{"formula": "cyclo[CCHCHCHCH](ads) → cyclo[CCCHCHCH](ads) + H(ads) over Al-terminated Ni2Al3 (10-11)", "xc": "rev-vdW-DF2", "remark": "not checked against measurements", "energy of reaction with all species adsorbed separately [eV]": -0.36}